Computed values

Formula, Space group, System, Theory, Remark, Result
"initially bare GaN(10-10), after replacing 2.0 N per nm² by 3 Cl each", -, 0.99 nm² cell, HSE06//r²SCAN+rVV10, -, shift of the vacuum level from the unmodified surface (against the potential deep in the slab) 2.13 eV
reaction Al(iPr-amd)(CH3)* → Al(iPr-amd)* + CH3* on Cu(111), -, "iPr-amd: N,N'-diisopropylacetamidinate", harmonic transition-state theory on optB88-vdW//rev-vdW-DF2, the same calculation in rev-vdW-DF2 missed its lab check on barriers, "log10 of the forward rate constant in s⁻¹ (200 °C) 5.2; log10 of the forward rate constant in s⁻¹ (300 °C) 6.6; log10 of the forward rate constant in s⁻¹ (400 °C) 7.6; log10 of the backward rate constant in s⁻¹ (300 °C, per site at unit coverages) 10.8"
monoclinic InGaZnO4, "P2/m, no. 10", "substitutional platinum on the gallium site, ordered cation arrangement, net magnetization 1 μB (q = +2), 0 μB (q = +1)", DD-r²SCAN, such values missed their lab check, vertical emission energy if radiative (electron capture at charge +2) 2.11 eV; vertical photoionization energy (hole release from charge +2) 1.98 eV
cubic Al2Sc, "Fd-3m, no. 227", "Sc_Al–Al_i defect pair, lowest-energy configuration found", PBEsol + dilute-defect thermodynamics, not checked against measurements, effective (Arrhenius) formation energy at 300 °C (stoichiometric crystal) 4.32 eV; effective (Arrhenius) formation energy at 300 °C (0.2 at.% excess Al) 5.27 eV; effective (Arrhenius) formation energy at 300 °C (0.2 at.% excess Sc) 3.37 eV
bare Co(0001) substrate, -, "ordered monolayer of the alkyne C14H26 (R-C≡CH → RCC* + ½ H2, R = dodecyl), molecular coverage 4.76 nm⁻², 1 per periodic cell", rev-vdW-DF2, this kind of calculation missed its lab check, "monolayer thickness (from the uncoated surface's top atom to the molecules', not counting H) 14.4 Å"
"In-Ga-Zn oxide (amorphous, 2:2:1 metal atomic ratio)", -, "Zn atom (bonded to 4 O at 1.93 to 2.15 Å), melt-quench model no. 7, without defects", LAK on r²SCAN geometries, such values missed their lab check; a learned potential made the glass, quadrupole coupling C_Q of ⁶⁷Zn 23.8 MHz
SiH3F_ads → SiH2F_ads + H_ads on silicon-terminated TaSi2(10-12), -, -, r²SCAN+rVV10//rev-vdW-DF2, the same calculation in rev-vdW-DF2 missed its lab check, activation barrier from the adsorbed reactant 0.09 eV; energy of the transition state relative to the gas-phase reactant -1.03 eV
GaF3(01-12) at its fivefold site, -, "reaction Ga(HCOO)* + F* + HCOOH(g) → Ga(HCOO)2* + HF(g) at a top Ga atom (originally bonded to 5 F), 2.01 nm² surface cell", rev-vdW-DF2//r²SCAN+rVV10, not checked against measurements; a state may be metastable, reaction energy of the ligand's uptake -0.22 eV
an adlayer of CHC on Si-terminated IrSi(011) (axes b < a < c), -, 1.57 nm² cell, r²SCAN+rVV10//rev-vdW-DF2, "not checked against measurements; the surface itself rearranges; a forced packing, past saturation", "mean formation energy per adsorbate (12.7 per nm², against CH4(g) and H2(g)) 4.57 eV"
gas-phase dissociative electron attachment e⁻ + ZrCp(NMe2)3 → Zr(NMe2)3⁻ + Cp, -, -, PBE0-D3(BJ)//ωB97X-D3(BJ), not checked against measurements, thermochemical threshold energy at 0 K 3.93 eV
amorphous HfO2 with 6.7 OH/nm², -, "H2O adsorbed on a full inhibitor layer of trichloro(propyl)silane (bound by Si(nPr)Cl3 + H* → SiC3H7Cl2* + HCl; 2.5 per nm²), 1.19 nm² supercell", r²SCAN+rVV10, this method missed its lab check on layers' densities and losses; one patch of a glass that a learned potential made, molecular adsorption energy (negative if bound) -0.83 eV
gas-phase reaction BiH3 + H2O → BiH2(OH) + H2, -, -, r²SCAN-D4//PBE0-D3(BJ), not checked against measurements, reaction enthalpy at 298 K 17.2 kJ/mol